Calculated properties

Within SCAN, Ga4Te2SeS (space group P3m1) is found to have an electron band mass of 0.11 m₀. Within GGA-PBE, HfGe2SiO8 (space group #6) (in the HfSn2SiO8 lattice) is found to have an electron band mass of 0.24 m₀. maricite-type NaMnPO4 was studied in r²SCAN (remark: not the ground state), where its electron band mass equals 0.46 m₀. In the lab, SiO2 (amorphous) shows an electron mass of 0.5 m_e (film, tunnelling effective mass, thermally grown thin oxide, Fowler-Nordheim tunnelling). SiO2 (space group #40) was studied in WC, where its electron band mass equals 0.55 m₀. Within rev-vdW-DF2, ordered Sn0.5Ge0.5FI (space group #166) is found to have an electron band mass of 0.55 m₀. Within GGA-PBE, ordered CuIn0.75Ga0.25O2 (space group #10) (under 3 GPa pressure) is found to have an electron band mass of 0.49 m₀. Na3V6N11 (space group #100) (+3.6% biaxial (100) strain at constant perpendicular cell length) was studied in r²SCAN, where its electron band mass equals 1.56 m₀. Within r2SCAN+rVV10, ordered ZrSnS3.5Se0.5 (space group #156) (under 0.5 GPa pressure) is found to have an electron band mass of 0.61 m₀. ordered In0.2Sc0.8N (space group #87) was studied in GGA-PBEsol, where its electron band mass equals 0.56 m₀. AgAl5Se8 (space group #216) was studied in mBJ, where its electron band mass equals 0.16 m₀. Within PBEsol+D3, Al3PAs2 (space group #36) (+3% axial strain in the [010] direction) is found to have an electron band mass of 0.31 m₀. Within LDA, BaSrHfSnO6 (space group #216) is found to have an electron band mass of 0.36 m₀. Within WC, ordered CuIn0.75Al0.25O2 (space group #10) (under 6 GPa pressure) is found to have an electron band mass of 0.48 m₀. CsScCl4 (space group #137) was studied in GGA-PBE (remark: doubtful), where its electron band mass equals 3.74 m₀. BaHfO2S (space group #123) (in the PbHfO2S lattice) was studied in GGA-PBEsol, where its electron band mass equals 0.38 m₀. Within PBE+D3(BJ), GaS (space group #186) (strained +1.12% in shear between [1-100] and [11-20]) (remark: doubtful) is found to have an electron band mass of 0.47 m₀. Within GGA-PBEsol, Ag5PS4Cl2 (space group #38) (+1% axial strain in the [001] direction) is found to have an electron band mass of 0.22 m₀. SnGe2O6 (space group #5) (biaxial ε∥ = -2%, (010) plane) was studied in TPSS, where its electron band mass equals 0.40 m₀. ScLu2AlO6 (space group #146) was studied in GGA-PBE, where its electron band mass equals 0.66 m₀. ordered W0.25Mo0.75S0.75Se1.25 (space group #156) (strained +1.5% in shear between [0001] and [1-100]) was studied in PBE+D3(BJ) (remark: doubtful: the gap is so narrow that the bands may be inverted), where its electron band mass equals 0.63 m₀. ordered InGa0.5Al0.5S3 (space group #187) (under 1 GPa pressure) was studied in GLLB-SC, where its electron band mass equals 0.19 m₀. Within LDA, YScInN3 (space group P3m1) (+2.4% shear strain between [11-20] and [0001]) (remark: doubtful) is found to have an electron band mass of 0.48 m₀. Within PBEsol+D3(BJ), ordered AlAs0.5Sb0.5 (space group #160) is found to have an electron band mass of 0.11 m₀. TiSiS4 (space group #115) was studied in PBE+D3(BJ) (remark: doubtful), where its electron band mass equals 2.04 m₀.